Calculated properties

DFT (r2SCAN) run on amorphous InGaZnO4 with a low mass density of 5.53 g cm⁻³, O atom (bonded to 1 In, 1 Ga and 2 Zn; 3.32 Å from the defect) at interstitial H (charge +1; as a hydroxyl; nearest metals Ga at 2.4 Å, Ga at 2.5 Å, In at 2.7 Å, Ga at 2.8 Å and In at 3.5 Å) (remark: such values missed their lab check; a learned potential made the glass) finished: nuclear quadrupole coupling constant C_Q of ¹⁷O = -3.21 MHz, quadrupolar asymmetry = 0.75
scalar-relativistic r2SCAN run on two-atom system of uncharged Ir and Pb in free space, lowest electronic state found finished: E_HOMO at R = 1.6 Å = -4.93 eV, E_HOMO at R = 1.8 Å = -4.51 eV, E_HOMO at R = 2 Å = -5.21 eV, E_HOMO at R = 2.2 Å = -4.95 eV, E_HOMO at R = 2.4 Å = -4.72 eV
DFT (r2SCAN) run on a-Ga-Zn-O (cation ratio Ga:Zn = 1:1), Ga atom (bonded to 4 O; 3.86 Å from the defect) at an O vacancy holding two H (charge +2; as one H on metal and a hydroxyl; the missing O was bonded to 2 Ga and 1 Zn; nearest metals Ga at 1.7 Å, Ga at 2.1 Å, Zn at 2.2 Å, Zn at 3.3 Å and Zn at 3.5 Å) (remark: such values missed their lab check; a learned potential made the glass; the sign means little, as η is near 1) finished: quadrupole interaction constant C_Q of the ⁷¹Ga nucleus = -14.1 MHz, quadrupolar asymmetry = 0.99
CCSD(T)//ωB97X-D3(BJ) run on gas-phase ligand exchange InCp + Al(CH3)3 → In(CH3) + Al(CH3)2Cp (remark: not checked against measurements) finished: enthalpy of reaction at 298 K = 116.9 kJ mol⁻¹
transition-state theory on rev-vdW-DF2//r2SCAN+rVV10 run on clean (111) facet of Cu, reaction RuO4 → RuO3* + O* at a full inhibitor layer of diethyl sulfide (bound by Et2S → C4H9S* + ½ H2; 2.7 per nm²), less one molecule per cell,, 1.48 nm² cell, gas at 10 Pa (remark: not checked against measurements; its electronic state is in doubt; with estimated vibrations) finished: Arrhenius activation energy of the reaction from the adsorbed state at 250 °C = 0.86 eV, log10 of the forward rate constant from the adsorbed state (s⁻¹) at 250 °C = 4.9, log10 of the reverse rate constant in s⁻¹ at 250 °C = 9.8, log10 of the forward rate per site in s⁻¹ at 250 °C, ignoring the reverse reaction = 4.2
DFT (r2SCAN) run on Mg on Ta's site in amorphous Ta50Si20N30, mean over sites (remark: a learned potential made the glass) finished: Bader charge of Mg = 1.64 e, V_Bader(Mg) = 5.2 Å^3, on-site magnetic moment of Mg = 0.0 μ_B, shortest Mg–X distance (X = any atom) = 2.13 Å
ωB97M-V//ωB97X-D3(BJ) run on gas-phase dissociation SnMe3(OSiH3)⁺ → SnMe2(OSiH3) + CH3⁺ (remark: not checked against measurements) finished: energy change on dissociation at 0 K = 3.74 eV
PBE0-D3(BJ)//ωB97X-D3(BJ) run on gas-phase dissociative electron attachment e⁻ + Hf(MeCp) → Hf + MeCp⁻ (remark: not checked against measurements; an atom's spin-orbit lowering may be too small) finished: thermodynamic energy threshold E_thr at 0 K = 2.67 eV
DFT (r2SCAN) run on CaCo2Si2 in No. 139 (remark: not checked against measurements) finished: squared Drude plasma frequency (ħω_p)² along a = 13.6 eV², c-axis Drude plasma energy squared = 23.8 eV²
rev-vdW-DF2 run on amorphous SiO2 surface model (OH coverage = 4.1 nm⁻²), band of the symmetric C-H stretch of CH2 bonded to C and N (mixed with the symmetric C-H stretch of CH3 bonded to N; 2 modes per cell) at the reacting site before the step O-H* + O-Hf(NEtMe)3* → (O)2Hf(NEtMe)2* + HNEtMe (earlier: Hf(NEtMe)4 binds at O-H and loses NEtMe as HNEtMe), 1.5 nm² cell (remark: not checked against measurements; one small patch, and a learned potential made the glass) finished: I_IR per cell (E ⊥ surface) = 62 km/mol
ωB97M-V//PBE0-D3(BJ) run on gaseous CoCl2(PH3) finished: spin multiplicity of the ground state = 4
r2SCAN-D4//ωB97X-D3(BJ) run on the gas-phase dissociative electron attachment e⁻ + SeH(tBu) → SeH + tBu⁻ (remark: not checked against measurements) finished: thermodynamic energy threshold E_thr at 0 K = 2.52 eV
r2SCAN+rVV10 run on a Si dangling bond (backed by three O) near the interface of SiO2 on Si(001) (model 2), 2.6 Å into the amorphous SiO2 from interface 1, total charge 0, reaction: Si• + H2 → Si-H + H (remark: one path at one site in one model; the products have a lower arrangement; the same calculation in HSE06 missed its lab check) finished: E_a,rev = 0.22 eV
HSE06//r2SCAN+rVV10 run on initially clean monoclinic HfO2(-111) with 6.9 HBr per nm² adsorbed, reaction HBr(g) → HBr(surface, split or whole), 1.31 nm² cell (remark: not checked against measurements; a rebuilt layer, which a real surface needn't reach) finished: avg. reaction energy, zero to current coverage = -1.12 eV, mean energy of reaction for raising the coverage from 5.3 per nm² to this value = -0.38 eV
hybrid DFT (HSE06) run on SiO2 layer on the (001) surface of germanium, Ge atom (bonded to 4 Ge at 2.44 to 2.49 Å; 1.9 Å into the Ge from the interface) in a stack (remark: one small model of the interface) finished: Ge IAO charge (ground state) = -0.10 e
HSE06 on r2SCAN geometries run on amorphous In-Zn oxide (In:Zn = 2:1), Zn atom (bonded to 4 O; 3.90 Å from the defect) at interstitial H (charge +1; as a hydroxyl; nearest metals In at 2.6 Å, In at 2.6 Å, Zn at 2.7 Å, Zn at 2.8 Å and Zn at 3.0 Å) (remark: such values missed their lab check; a learned potential made the glass; includes a lasting rearrangement of the glass) finished: nuclear quadrupole coupling constant C_Q of ⁶⁷Zn = -22.4 MHz